Simulation summary

Calculations on interstitial B in Aurivillius-phase SrBi2Ta2O9 in Cmc21 with DFT (r2SCAN) yield a nearest-neighbour distance dNN of B (neighbour: O), charge +3 of 1.35 Å and a nearest-neighbour distance dNN of B (neighbour: O), charge +1 of 1.46 Å.
With hybrid DFT (HSE06), we obtain for interstitial B in MgZnO2 in Pmc21 (an ordered alloy) a nearest-neighbour distance dNN of B (neighbour: O), charge +3 of 1.39 Å and a nearest-neighbour distance dNN of B (neighbour: O), charge +1 of 1.36 Å.